First-principles data

Al7AgLa2 [P4mm, no. 99], neutral vacant aluminum site (VAl) (site 4 of 5), cell size N_atoms = 40; GGA-PBEsol; density of electronic states g(E) within roughly 0.4 eV on either side of the Fermi level 0.357 states/eV per atom
NiCu8 [I4/mmm], (001) surface, 7.1 Å film; r²SCAN; avg. NN distance rNN 2.464 Å; z_max − z_min of the slab's atomic positions 5.286 Å; minimum atomic pair distance r_min 2.448 Å
PtZnIn [F-43m], (110) surface, 6.5 Å film; GGA-PBEsol; γ_surf 1.1 J m-2
CuNiBa2 (11-20) [R3m, no. 160], 8.6 Å slab; SOGGA; density of electronic states g(E) within roughly 0.2 eV on either side of the Fermi level 0.893 states/eV per atom
CdAg2SiS3Te [Cm, no. 8]; GGA-PBEsol; lowest ω_opt(Γ) (< 0 if imaginary) 35.42 cm^-1
MgSbSe2Br (110) [C2/m, no. 12], 11.3 Å slab; TASK; electron affinity (EA) 3.7 eV
Pb7BaSi4O16 [Pm, no. 6]; SCAN+rVV10 (remark: doubtful: it includes the strain energy of another functional's geometry); energy relative to the composition-weighted average of Ba2SiO4 and Pb2SiO4 in their Pnma forms -4.178 meV/atom
SrAg3Al2 [P6/mmm], Mg substituting for Ag, 1 in 18; r²SCAN; density of electronic states g(E) within roughly 0.4 eV on either side of the Fermi level 0.419 states/eV per atom